Computed values

| crystal | space group | case | theory | remark | result |
|---|---|---|---|---|---|
| amorphous In-Ga-Zn oxide (In:Ga:Zn = 2:3:1) | - | O atom (bonded to 1 In and 2 Ga; 3.07 Å from the defect) at an O vacancy holding one H (charge -1; as H on metal; the missing O was bonded to 1 In, 2 Ga and 1 Zn; nearest metals Zn at 1.5 Å, Ga at 1.8 Å, Ga at 2.1 Å, Zn at 2.6 Å and In at 3.6 Å) | HSE06 on r2SCAN geometries | such values missed their lab check; a learned potential made the glass; metals trap two of the electrons, and in HSE06 such forms are almost never as stable as charge +1 | ¹⁷O C_Q 5.55 MHz |
| a-HfO₂ (6.7 F/nm²) | - | band of the antisymmetric Hf-F stretch of F bonded to two Hf (mixed with the skeletal bend at Hf bonded to five F and O; one mode per cell), supercell cross-section 1.2 nm² | r2SCAN+rVV10 | not checked against measurements; one small patch, and a learned potential made the glass | surface-normal component of the infrared intensity per cell 2.6 km/mol |
| amorphous-phase InGaZnO₄ | - | In atom (bonded to 5 O; 3.04 Å from the defect) at interstitial H (charge +1; as a hydroxyl; nearest metals Ga at 2.3 Å, In at 2.7 Å, In at 2.8 Å, Ga at 2.8 Å and In at 3.0 Å) | r2SCAN | such values missed their lab check, which had only other elements; a learned potential made the glass | C_Q (e²qQ/h) of ¹¹⁵In 280 MHz; quadrupolar asymmetry parameter ηQ 0.76 |
| cubic boron arsenide | - | B vacancy defect (Vac_B), M_tot = 2 μ_B at q = -1, M_tot = 1 μ_B at q = -2 | HSE06 | the spin is unsure; such values missed their lab check | relaxation energy in charge state -1, from the equilibrium geometry of charge state -2 0.13 eV; Huang–Rhys factor on the q = -1 potential energy surface, starting from the q = -2 structure 6.9; energy of the effective phonon mode at charge -1, 1D configuration coordinate for the -1/-2 transition 19 meV; relaxation energy in charge state -2, from the equilibrium geometry of charge state -1 0.13 eV; Huang–Rhys factor on the q = -2 potential energy surface, starting from the q = -1 structure 7.2; energy of the effective phonon mode at charge -2, 1D configuration coordinate for the -1/-2 transition 18 meV |
| Nb (niobium) | Im-3m, no. 229 | off-center F on the Nb site | PBEsol | not checked against measurements | formation energy relative to the most stable F site 1.09 eV |
| entrance-channel complex for gas-phase formation of Nb(SiH₂Cl)(CH₃)₃Cl from Nb(CH₃)₃Cl₂ and SiH₂ by insertion | - | multiplicity: singlet | r2SCAN-D4//ωB97X-D3(BJ) | not checked against measurements | ΔH_298 with respect to the isolated reactants -106.4 kJ/mol |
| isolated neutral V–Au atom pair | - | lowest-energy electronic solution found, vs. two non-interacting atoms | scalar-relativistic ωB97M-V | not checked against measurements | pair interaction energy at an interatomic distance of 0.7 Å 727.9 eV; pair interaction energy at an interatomic distance of 0.8 Å 421.6 eV; pair interaction energy at an interatomic distance of 0.9 Å 253.2 eV; pair interaction energy at an interatomic distance of 1 Å 156.2 eV; pair interaction energy at an interatomic distance of 1.1 Å 97.80 eV; pair interaction energy at an interatomic distance of 1.2 Å 61.91 eV |
| gas-phase DEA reaction BCl₂(O₂CH) + e⁻ → BCl(O₂CH) + Cl⁻ | - | - | B2GP-PLYP-D3(BJ)//ωB97X-D3(BJ) | not checked against measurements | 0 K thermochemical limit for the reaction 0.87 eV |